Simulation summary

LaNi (space group Cmcm, #63) (-1% biaxial strain in the (001) plane) was studied in CHGNet 0.3.0 (machine-learned potential), where its energy relative to the unstrained structure equals 0.477 meV atom⁻¹ and its average in-plane stress (tensile positive) equals -0.318 GPa. Within DFT-PBEsol, NiAg4Al5 (space group P3m1, #156) is found to have a mean atomic volume of 15.5 Å³/atom. Within rVV10, p-chloranil (C6Cl4O2) (+1.5% biaxial strain in the (001) plane) (remark: doubtful) is found to have an electron effective mass of 3.76 mₑ. Within rev-vdW-DF2, a 2D form of zirconium disulphide is found to have an IP of 6.75 eV.